First-principles data

harmonic transition-state theory on rev-vdW-DF2 run on F atom transfer from adsorbed Al(CH₃)F to the Al-terminated NiAl(100) surface, leaving Al(CH₃)* (remark: this method missed its lab check on barriers) finished: log10 of the rate constant of the forward reaction in s⁻¹ at 200 °C = 8.9, log10 of the rate constant of the forward reaction in s⁻¹ at 300 °C = 9.6, log10 of the rate constant of the forward reaction in s⁻¹ at 400 °C = 10.1, log10 kb (s⁻¹ per site, unit coverages) at 300 °C = 5.8
harmonic transition-state theory on optB88-vdW//rev-vdW-DF2 run on reaction Hf(HCl)CpNCl* → HfCpNCl* + HCl* on Hf/N-terminated HfN(100) (remark: the same calculation in rev-vdW-DF2 missed its lab check on barriers; an earlier saddle may be higher; a reactant or product has no intact minimum) finished: log10 of the rate constant of the forward reaction in s⁻¹ at 200 °C = 10.0, log10 of the rate constant of the forward reaction in s⁻¹ at 300 °C = 10.7, log10 of the rate constant of the forward reaction in s⁻¹ at 400 °C = 11.2
harmonic transition-state theory on r²SCAN+rVV10//rev-vdW-DF2 run on reaction MoO2(acac)2* → MoO(acac)2* + O* on Mo(110) precovered with 9.1 NH per nm², 1.75 nm² cell, acac: acetylacetonate (remark: the same calculation in rev-vdW-DF2 missed its lab check on clean surfaces' barriers; the layer rearranges into a higher form than its reference, and a lower one may exist; the layer has a lower arrangement that the search missed; the barrier may be too high, as the path starts above the reactants' lowest state; may be too fast, as any rise to the separated fragments isn't counted) finished: log10 of the rate constant of the forward reaction in s⁻¹ at 200 °C = -12.2, log10 of the rate constant of the forward reaction in s⁻¹ at 300 °C = -7.7, log10 of the rate constant of the forward reaction in s⁻¹ at 400 °C = -4.6
harmonic transition-state theory on r²SCAN+rVV10//rev-vdW-DF2 run on Al(C₂H₅)F–F bond-breaking step Al(C₂H₅)F₂* → Al(C₂H₅)F* + F* on Al-terminated D023-ZrAl₃(110) (remark: the same calculation in rev-vdW-DF2 missed its lab check on barriers) finished: log10 of the rate constant of the forward reaction in s⁻¹ at 200 °C = 7.4, log10 of the rate constant of the forward reaction in s⁻¹ at 300 °C = 8.4, log10 of the rate constant of the forward reaction in s⁻¹ at 400 °C = 9.1, log10 kb (s⁻¹ per site, unit coverages) at 300 °C = 10.5, base-10 logarithm of the reactive sticking coefficient at 300 °C = 0.0
harmonic transition-state theory on rev-vdW-DF2 run on Co(CH₂CHCH₂)(CO)₃* dissociation into Co(CH₂CHCH)(CO)₃* and H* on Si-terminated CoSi₂(111) with 6.1 preadsorbed I atoms per nm², simulation cell of 1.49 nm² in the surface plane (remark: this method missed its lab check on clean surfaces' barriers; the barrier may be far too high, as the path may not begin at the reactant's lowest pose; the layer rearranges into a higher form than its reference, and a lower one may exist; the search may have missed a lower arrangement of the layer; may be too fast, as any rise to the separated fragments isn't counted) finished: log10 of the rate constant of the forward reaction in s⁻¹ at 200 °C = -1.9, log10 of the rate constant of the forward reaction in s⁻¹ at 300 °C = 0.6, log10 of the rate constant of the forward reaction in s⁻¹ at 400 °C = 2.4, log10 of the probability of reaction per impinging gas molecule at 300 °C, provided the layer does not block it = -13.1
harmonic transition-state theory on r²SCAN+rVV10//rev-vdW-DF2 run on step Al(C₂H₅)₂I* → Al(C₂H₅)I* + C₂H₅* on the θ phase of CuAl₂, (101) facet, Al/Cu-terminated (remark: the same calculation in rev-vdW-DF2 missed its lab check on barriers; a bond is so stretched that an adsorbate may be little more than its pieces; the barrier may be far too high, as the path may not begin at the reactant's lowest pose; no saddle was found on the path) finished: log10 of the rate constant of the forward reaction in s⁻¹ at 200 °C = 6.4, log10 of the rate constant of the forward reaction in s⁻¹ at 300 °C = 7.5, log10 of the rate constant of the forward reaction in s⁻¹ at 400 °C = 8.4
harmonic transition-state theory on RPBE//rev-vdW-DF2 run on reaction Mo(N(CH3)2)3(NH)* → Mo(N(CH3)2)2(NH)* + N(CH3)2* on Mo/N-terminated β-Mo2N(001) finished: log10 of the rate constant of the forward reaction in s⁻¹ at 200 °C = 6.5, log10 of the rate constant of the forward reaction in s⁻¹ at 300 °C = 7.8, log10 of the rate constant of the forward reaction in s⁻¹ at 400 °C = 8.7, log10 kb (s⁻¹ per site, unit coverages) at 300 °C = 10.8
harmonic transition-state theory on optB88-vdW//rev-vdW-DF2 run on reaction Ti(N(CH3)2)3(Cp)* → Ti(N(CH3)2)2(Cp)* + N(CH3)2* on Si-terminated C54-TiSi2(111) precovered with 8.8 Cl per nm², simulation cell of 1.82 nm² in the surface plane (remark: the same calculation in rev-vdW-DF2 missed its lab check on clean surfaces' barriers; the surface itself rearranges; the layer rearranges into a lower form than its reference; an adsorbed state may be short-lived; counts from the reactant's rearranged layer; the top may be too high, as its layer is in a higher form than the reactant's; may include a further rebuilding of the surface; may be too fast, as any rise to the separated fragments isn't counted) finished: log10 of the rate constant of the forward reaction in s⁻¹ at 200 °C = -0.7, log10 of the rate constant of the forward reaction in s⁻¹ at 300 °C = 1.2, log10 of the rate constant of the forward reaction in s⁻¹ at 400 °C = 2.5